Computed values

[scalar-relativistic r2SCAN] free pair of neutral manganese and rhenium atoms, unrestricted formalism, lowest electronic state obtained: 2M_S at R = 0.3 Å = 4, 2M_S at R = 0.35 Å = 4, 2M_S at R = 0.4 Å = 0.00, 2M_S at R = 0.45 Å = 2, 2M_S at R = 0.5 Å = 4, 2M_S at R = 0.6 Å = 4
[ωB97M-V//ωB97X-D3(BJ)] WO2 + OH⁺ product channel in the gas-phase dissociation of WO2(OH)⁺ (remark: not checked against measurements; spin-contaminated): D(0 K) = 9.09 eV
[ωB97M-V/SMD//B3LYP-D4] aqueous cleavage of the Sn-O bond of Sn(OH)3-OZn(OH)(H2O)2 (a cluster model of an oxide of In, Ga, Zn or Sn, such as IGZO or ITO) by H2O2 (keeping its O-O bond), extra explicit waters: 3, etchant: 1 M, path: new group binds to the metal first (remark: this method missed its lab check; includes the metal's uptake of water; the metal may hold too few waters; forms with a further bridge, which can be much lower, were left out): electronic energy change on forming the reactant complex from the isolated reactants = -157.4 kJ mol⁻¹, TS1 electronic energy relative to infinitely separated reactants (Sn-O bond forming, H transferring) = -130.0 kJ mol⁻¹, electronic energy of INT1 (scissile bond intact, new group other than water bound to the metal) relative to the isolated reactants = -172.9 kJ mol⁻¹, electronic energy of TS2 (2 H transfers) relative to the separated reactants = -102.8 kJ mol⁻¹, electronic energy, with respect to the isolated reactants, of the second intermediate with the bond unbroken and a new group other than H2O bound to the metal centre = -115.7 kJ mol⁻¹, electronic energy of the tin–oxygen bond cleavage transition state (TS3) referenced to the infinitely separated reactants = -105.9 kJ mol⁻¹
[r2SCAN+rVV10//rev-vdW-DF2] adlayer of Me-amd on Co/Si-terminated CoSi(100), 1.17 nm² cell, Me-amd: N,N'-dimethylacetamidinate (remark: not checked against measurements; at best metastable in rev-vdW-DF2; a forced packing, past saturation; the slab's lower magnetic state isn't used): adlayer formation energy per adsorbate at 5.1 nm⁻², from CH4(g), NH3(g) and H2(g) = 5.02 eV
[PBEsol ΔSCF on r2SCAN+rVV10 geometries] Si(100)-(2×1), with one OH and one H on each dimer, and every OH on the same side of the row, F atom (bonded to Si of the surface; one of 3 alike) of reacted ClF3 (split into Cl (on Si) and 3 × F (on Si)), coverage 0.85 per nm² (remark: not checked against measurements; other products may be lower): F 1s CLS w.r.t. site-averaged Cl-bound F in ClF3(g) = -3.60 eV
[r2SCAN] Zr at the Cu(111)/TaN(0001) coincidence interface with Ta-terminated WC-type TaN, on the most loosely packed Cu site, 0.66 nm²/solute, 4:3 matched surface cells, rotated 30°, TaN strained by -0.6%/-0.6% (remark: not checked against measurements; an idealized interface, with no sites tried inside the TaN): E_seg vs. substitutional solute in bulk Cu (E_seg < 0: segregation favored) = -0.26 eV
[harmonic transition-state theory on r2SCAN+rVV10//rev-vdW-DF2] reaction Cl2* → 2 Cl* on Si-terminated NiSi2(111) (remark: the same calculation in rev-vdW-DF2 missed its lab check on barriers; no saddle, as the path falls straight to the products; a reactant or product has no intact minimum): log10 of the reverse rate constant in s⁻¹ at 300 °C, per site at unit coverages = -22.2
[r2SCAN-D4//ωB97X-D3(BJ)] gas-phase ligand exchange Cu(acac)2 + SiH2Cl2 → CuH(acac) + SiHCl2OC(CH3)(CHC(CH3)(O)), acac: acetylacetonate (remark: not checked against measurements): H(products) − H(reactants) at 298 K = 80.6 kJ mol⁻¹
[PBEsol on rescaled r2SCAN geometries] MoP [P-6m2], free-standing 0.84 nm thick (10-10) film, 6 atomic layers, unlike faces with the top one P-terminated, with 9.7 Cl atoms/nm² adsorbed in an ordered layer on the top face, 300 K, current along [0001] (remark: not checked against measurements; the adsorbed atoms are so close that they probably repel and overlap): ballistic electrical conductance per unit transverse length = 8.07 G₀/nm, Sharvin conductance per unit cross section G_Sh/A = 0.749 ×10¹⁵ S/m², (G_bal/A)/(G_bal/A)_bulk = 0.988, conductivity normalised by its bulk value at the same constant τ = 0.537, G_bal/G_bal,clean along the same crystal direction = 0.931
[rev-vdW-DF2] substitutional Ge at the Ir site 4.4 Å below the Al/Ir-terminated IrAl(110) surface (remark: this method missed its lab check on pure metals): substitution energy of Ge for Ir relative to bulk Ge and bulk Ir = 3.26 eV
[r2SCAN ΔSCF on r2SCAN+rVV10 geometries] surface-hydroxylated m-HfO2(-111) (2.3 OH_t and 2.3 OH_br per nm²), C atom (bonded to 2 H, O and C) of intact adsorbed EtOH, areal coverage of 0.76 per square nanometer (remark: not checked against measurements): core-level C 1s binding-energy shift (relative to C bonded to 2 H, O and C in gaseous EtOH) = -0.82 eV, initial-state part of the C 1s shift (relative to C bonded to 2 H, O and C in gaseous EtOH) = 0.58 eV, final-state (screening) part of the C 1s shift (relative to C bonded to 2 H, O and C in gaseous EtOH) = -1.40 eV
[r2SCAN] amorphous mixed oxide of indium, gallium and zinc in the atomic proportions 1:1:4, O atom (bonded to 1 Ga and 3 Zn; 2.86 Å from the defect) at an O vacancy (charge +2; the missing O was bonded to 1 In and 3 Zn; nearest metals Zn at 1.9 Å, Zn at 2.1 Å, In at 2.2 Å, Zn at 2.5 Å and Zn at 3.6 Å) (remark: such values missed their lab check; a learned potential made the glass; the sign means little, as η is near 1): ¹⁷O C_Q = 3.00 MHz, EFG tensor asymmetry = 0.90
[rev-vdW-DF2] bare Ru(0001) substrate, ordered monolayer of the phosphonic acid C6H7O3P (R-PO(OH)2 → RPO3* + H2, R = phenyl), 3.17 × 10¹⁴ molecules/cm², 1 per cell (remark: this kind of calculation missed its lab check; such changes were mostly too negative): ΔΦ = -1.27 eV
[rev-vdW-DF2] atomic P adsorbed on Al-terminated γ-TiAl(110): net Bader charge of the adsorbate = -1.71 e, ΔΦ (after minus before adsorption) at one adsorbate per 1.37 nm² = 0.08 eV, largest harmonic frequency of the adsorbed species = 315 cm⁻¹
[RPBE] RuAl [Pm-3m], in tension along [110], other stresses relaxed: tensile stress (true) at 15% extension = 27.7 GPa
[RPBE ΔSCF on r2SCAN+rVV10 geometries] bare W(110), Mo atom (in Cl3MoO; bonded to O and 3 Cl, and to 2 W of the surface) of the adsorbed product of the step MoOCl4 → MoOCl3* + Cl*, coverage 0.88 per nm² (remark: not checked against measurements; not fully relaxed in its magnetic state; the product may have lower forms; less sure for a transition metal in a compound): Mo 3d5/2 XPS chemical shift with respect to Mo bound to O and 4 Cl in gas-phase MoOCl4, aligned to the vacuum level by adding the adsorbate-free surface's work function = -6.97 eV